DFT results

crystal, symmetry, theory, remark, energy of mixing from TaNO and NbNO in the I41md structure [meV/atom]
NbTa3N4O4, "C2, No. 5", PBE0, doubtful: it includes the strain energy of another functional's geometry, 0.084